Calculated properties

bare cubic TaN(100), distorted, C atom (bonded to 3 C and Ru) of intact adsorbed Ru(EtCp)2, coverage 0.65 per nm²; r2SCAN+rVV10 (remark: the thin slab distorts; the surface is metastable, as it has a lower form; a lower magnetic state wasn't used; partly dissociated, with a bond stretched by over 18%; a bond of the surface opens); shortest C–C bond length 1.42 Å; largest bond length d(C–C) 1.49 Å; C-Ru bond distance 2.41 Å; height relative to the topmost heavy atom of the surface before adsorption 3.1 Å